Q: What does r2SCAN give for a (311)-oriented GaMo4Te4Se4 surface (#216)?
A: The γ_surf is 0.5 J/m^2.

Task: estimate the r2SCAN+rVV10 result for Ca8PbBi5 (#82).
Answer: total magnetic moment per atom 0.0 μ_B/atom

Task: estimate the r2SCAN result for Ba3Ga3NbSi2O14 (#150).
Answer: volume per atom 14 A^3/atom

Task: estimate the r2SCAN, for the best-conducting or the mean polarisation result for HfSeI (#59).
Answer: energy ħω_pl of the lowest plasma resonance (highest-conductivity or mean polarisation) 1.97 eV

Task: estimate the ensemble Monte Carlo (on r2SCAN's valleys corrected by HSE06) result for Zn4BeS5 (#82) (bands: hse06, direction: fastest, kelvin: 300, field: 100, length: 50).
Answer: electron v_d,max 1.56 10⁷ cm/s, applied field needed to bring electrons to 90% of their highest drift velocity 58 kV/cm, drop in electron drift velocity from its peak to its value at twice the peak field 16 %, electron drift velocity at 100 kV/cm 1.51 10⁷ cm/s, average electron energy at 100 kV/cm 0.285 eV and mean electron velocity over the first 50 nm of travel (E = 100 kV/cm) 1.779 10⁷ cm/s

Task: estimate the r2SCAN result for W2Fe3Si (#194).
Answer: largest atomic magnetic moment 2.45 μB, volume magnetization μ_0M 1.13 T, absolute spin polarisation at the Fermi level 11 % and FM stabilisation energy against the most favourable competing order 16 meV per magnetic atom

Task: estimate the r2SCAN result for Ti4AgIn (#123) (remark: the magnetic order is undecided).
Answer: largest atomic magnetic moment 0.08 μB, volume magnetization μ_0M 0.01 T, absolute spin polarisation at the Fermi level 21 % and FM stabilisation energy against the most favourable competing order 0.0 meV per magnetic atom

Q: What does r2SCAN give for a (110)-oriented ScCu2Al surface (#225)?
A: The γ_surf is 1.6 J/m^2.